Computed values

Task: estimate the HSEsol result for Fe4Co [Fmmm].
Answer: computed band gap E$_{g}$ 0.00 eV

Q: What does DFT-HSE06 give for the (110) surface of PtCu [Pmc21] (4.5 Å film)?
A: The computed band gap E$_{g}$ is 0.00 eV.